Calculated properties

1. Hf3TiNi4Ge4 (space group I-42m), (111) surface plane, ISPIN = 1: r2SCAN (remark: may be polar) surface energy γ 2.35 J m⁻²
2. barium indium tantalate (Ba2InTaO6) (space group Fm-3m), (311) surface plane: r2SCAN surface energy γ 1.32 J m⁻²
3. Sn4SiTe5 (space group P1), (1-20) surface plane: r2SCAN+rVV10 surface energy γ 0.35 J m⁻²
4. Ti7GaC8 (space group Fm-3m), (100) surface plane: r2SCAN surface energy γ 1.54 J m⁻²
5. TaMo3 (space group P4/mmm), (102) surface plane: r2SCAN surface energy γ 3.04 J m⁻²
6. AgTaSi2O7 (space group P4bm), (102) surface plane: r2SCAN (remark: perhaps lowered by a distortion) surface energy γ 1.28 J m⁻²
7. Bi2MnTiO6 (space group P1), (010) surface plane: r2SCAN+U (remark: perhaps lowered by a distortion) surface energy γ 0.70 J m⁻²
8. CaLaAgSe3 (space group Pnma), (101) surface: r2SCAN surface energy γ 0.51 J m⁻²
9. V2Cr2SiB6 (space group Cmmm), (131) surface plane, ISPIN = 1: r2SCAN surface energy γ 2.22 J m⁻²
10. MgAlNOF6 (space group Ima2), (010) surface plane: r2SCAN+rVV10 surface energy γ 0.95 J m⁻²
11. Ba2Sr2AsPH2 (space group P21), (101) surface plane: r2SCAN+rVV10 surface energy γ 0.69 J m⁻²
12. BaSn2S2 (space group P-3m1), (10-10) surface plane: r2SCAN+rVV10 (remark: perhaps lowered by a distortion) surface energy γ 0.54 J m⁻²
13. CuAl2Si2As5 (space group C2), (103) surface plane: r2SCAN surface energy γ 0.78 J m⁻²
14. V2Mo (space group I4/mmm), (102) surface plane: r2SCAN surface energy γ 2.88 J m⁻²
15. Cs2MgTiMo4O16 (space group P-1), (2-10) surface plane: r2SCAN surface energy γ 0.45 J m⁻²
16. Cs2CdGeTe4 (space group Pca21), (101) surface plane: r2SCAN+rVV10 surface energy γ 0.33 J m⁻²
17. LiHg2 (space group P6222), (0001) surface plane: r2SCAN surface energy γ 0.33 J m⁻²
18. Zn3AsI3 (space group Pmm2), (122) surface plane: r2SCAN+rVV10 surface energy γ 0.38 J m⁻²
19. AlBPN (space group R3m), (11-20) surface plane: r2SCAN+rVV10 surface energy γ 1.78 J m⁻²
20. chalcopyrite lithium aluminum ditelluride, (101) surface plane: r2SCAN+rVV10 surface energy γ 0.50 J m⁻²
21. TiTaB2 (space group P21/m), (10-1) surface: r2SCAN surface energy γ 3.36 J m⁻²
22. CsCo2As2 (space group Amm2), (001) surface plane, ISPIN = 1: r2SCAN surface energy γ 0.14 J m⁻²
23. RhSn (space group Pnma), (102) surface plane: r2SCAN surface energy γ 1.47 J m⁻²
24. α-krypton(II) fluoride, (310) surface plane: r2SCAN+rVV10 (remark: perhaps lowered by a distortion) surface energy γ 0.18 J m⁻²